First-principles data

[GGA-PBEsol] KAlTe2 [I4/mcm], (101) surface, 10.7 Å film: surface energy γ = 0.4 J m⁻²
[LDA] Ga3InN4 [Cm], (010) surface, 8.3 Å film (remark: doubtful: it includes the strain energy of another functional's geometry): surface energy γ = 1.8 J m⁻²
[GGA-PBEsol] CdMgTe2 [P3m1], (11-20) surface, 6.9 Å film: surface energy γ = 0.3 J m⁻²
[r²SCAN] trigonal In₃P₂As (11-20) [No. 156], thickness t = 8.5 Å: surface energy γ = 0.6 J m⁻²
[MACE-MPA-0 (machine-learned potential)] hexagonal ThNiIn (10-10) [No. 189], thickness t = 6.3 Å: surface energy γ = 1.2 J m⁻²
[PET-OMAD-S (machine-learned potential)] hexagonal tantalum nitride (11-20) [No. 187], thickness t = 8.7 Å: surface energy γ = 3.0 J m⁻²
[GGA-PBE] rhombohedral IGZO (11-20) [No. 160], thickness t = 8.3 Å (remark: doubtful: it includes the strain energy of another functional's geometry): surface energy γ = 1.0 J m⁻²
[vdW-DF] vacancy-ordered double perovskite Rb2PdCl6 [Fm-3m], (111) surface, 17.1 Å film (remark: doubtful: it includes the strain energy of another functional's geometry): surface energy γ = 0.2 J m⁻²
[GGA-PBE] rhombohedral ordered In₀.₅Ga₀.₅Te (11-20) [No. 166], thickness t = 4.2 Å (remark: doubtful: it includes the strain energy of another functional's geometry): surface energy γ = 0.0 J m⁻²
[EAM (force field)] L10 NiFe [P4/mmm], (101) surface, 16.5 Å film: surface energy γ = 1.8 J m⁻²
[SCAN] monoclinic ordered In₀.₇₅Ga₀.₂₅N (010) [No. 8], thickness t = 5.2 Å (remark: doubtful: it includes the strain energy of another functional's geometry): surface energy γ = 1.6 J m⁻²
[optB88-vdW] orthorhombic TiGeSi (110) [No. 22], thickness t = 6.3 Å (remark: doubtful: it includes the strain energy of another functional's geometry): surface energy γ = 1.6 J m⁻²
[r2SCAN+rVV10] rhombohedral Ni₃Cu₃Al₂ (11-20) [No. 166], thickness t = 10.2 Å (remark: doubtful: it includes the strain energy of another functional's geometry): surface energy γ = 2.1 J m⁻²
[LDA] MgCd3O4 [Amm2], (010) surface, 4.3 Å film (remark: doubtful: it includes the strain energy of another functional's geometry): surface energy γ = 2.3 J m⁻²
[PBE+D3(BJ)] rhombohedral ordered InP₀.₅As₀.₅ (11-20) [No. 160], thickness t = 10.6 Å (remark: doubtful: it includes the strain energy of another functional's geometry): surface energy γ = 0.7 J m⁻²
[SevenNet-0 (machine-learned potential)] rock-salt scandium nitride (001), thickness t = 13.4 Å: surface energy γ = 1.1 J m⁻²
[GGA-PBE] AgCuAl [I4mm], (100) surface, 11.0 Å film: surface energy γ = 1.2 J m⁻²
[PET-OMAD-S (machine-learned potential)] MgAg2 [Immm], (001) surface, 17.7 Å film: surface energy γ = 1.3 J m⁻²
[GGA-PBEsol] Al2CO [R3m], (11-20) surface, 8.1 Å film: surface energy γ = 1.5 J m⁻²
[GGA-PBE] trigonal MnFeTe₂ (11-20) [No. 164], thickness t = 8.3 Å: surface energy γ = 0.6 J m⁻²
[GGA-PBE] monoclinic W₂MoN₃ (010) [No. 8], thickness t = 8.6 Å: surface energy γ = 1.7 J m⁻²
[r²SCAN] Cu3Au-type ScPt₃ (111), thickness t = 4.6 Å (remark: doubtful: it includes the strain energy of another functional's geometry): surface energy γ = 1.9 J m⁻²
[RPBE] trigonal Co₂AlPb₂ (10-10) [No. 164], thickness t = 10.4 Å (remark: doubtful: it includes the strain energy of another functional's geometry): surface energy γ = 1.3 J m⁻²
[GGA-PBE] rutile hafnium oxide (001), thickness t = 11.2 Å (remark: doubtful: it includes the strain energy of another functional's geometry): surface energy γ = 2.1 J m⁻²
[LDA] cubic tin (111) [No. 225], thickness t = 13.7 Å (remark: doubtful: it includes the strain energy of another functional's geometry): surface energy γ = 0.5 J m⁻²; vs experiment: Sn (phase not stated): mean surface energy = 0.685 J/m² (at high temperature, zero creep)
[PET-MAD-S 1.6 (machine-learned potential)] rock-salt niobium carbide (001), thickness t = 6.7 Å: surface energy γ = 1.5 J m⁻²; vs experiment: NbC (Fm-3m): mean surface energy = 2.35 J/m²
[GGA-PBE] tetragonal ordered Ge₀.₅Si₀.₅O₂ (100) [No. 113], thickness t = 6.5 Å (remark: doubtful: it includes the strain energy of another functional's geometry): surface energy γ = 0.9 J m⁻²
[GGA-PBEsol] orthorhombic YSc₂N₃ (001) [No. 71], thickness t = 9.8 Å: surface energy γ = 3.0 J m⁻²
[LDA] FeCo2 [I4/mmm], (001) surface, 21.3 Å film (remark: doubtful: it includes the strain energy of another functional's geometry): surface energy γ = 3.3 J m⁻²
[GGA-PBEsol] monoclinic Pt₃NiSi₄ (010) [No. 11], thickness t = 3.5 Å: surface energy γ = 1.5 J m⁻²
[PET-OMAD-S (machine-learned potential)] tetragonal TaVC₂ (110) [No. 123], thickness t = 4.3 Å: surface energy γ = 1.6 J m⁻²
[GGA-PBE] rutile-type iridium oxide (100), thickness t = 4.5 Å (remark: doubtful: it includes the strain energy of another functional's geometry): surface energy γ = 1.8 J m⁻²